Calculated properties

| formula | space group | case | method | result |
|---|---|---|---|---|
| NaBa2Ni3O6 | Fmmm | neutral Na interstitial, 24-atom cell | PBEsol+SOC | net spin moment of the cell 0.987 μB; largest spin moment on one atom 0.191 μB; largest orbital moment on one atom, in size 0.032 μB |
| YZrMo4 | No. 216 | Nb substitutional on Zr (Nb_Zr), 1/4 substitution | r2SCAN | density of states within about 0.4 eV of the Fermi level 0.784 states/eV per atom |
| PdCu4In | F-43m | Zn substituting for Cu, 1 in 16 | r2SCAN | density of states within about 0.4 eV of the Fermi level 0.337 states/eV per atom |
| Pd5Au4Ag2(010) slab | No. 2 | slab thickness = 14.5 Å | r2SCAN | mean distance to the nearest neighbour 2.777 Å; distance between the film's outermost nuclei 13.78 Å; shortest distance between two atoms 2.698 Å |
| Pt4Ni | No. 87 | - | r2SCAN | density of states within about 0.4 eV of the Fermi level 1.193 states/eV per atom; spin polarisation near the Fermi level -34.84 %; largest spin moment on one atom 1.009 μB |
| MgRuO3 | P6322 | - | r2SCAN | elastic Debye temperature 547.6 K |
| MoSiGe | No. 153 | - | MACE-MPA-0 (machine-learned potential) | volume 14.4 Å³ per atom |
| Fe6CoNi3 | No. 99 | - | SevenNet-l3i5 (machine-learned potential) | elastic constant C44 128.9 GPa; Poisson's ratio (Hill average) 0.184 |